Calculated properties

r2SCAN+rVV10 gives Ge2Ir8MgRb2Sc5 [I4/mmm] a mean atomic volume of 19.1 Å^3/atom.
DFT-r2SCAN gives Ba2Be2O6Th [C2/m] a magnetic moment of 0.00 μ_B/atom.
r2SCAN+U predicts that Li2NiO3 [C2/c] has a magnetic moment of 0.00 μ_B/atom.
DFT-r2SCAN predicts that CsBaI3 [Pnma] has a magnetic moment of 0.00 μ_B/atom.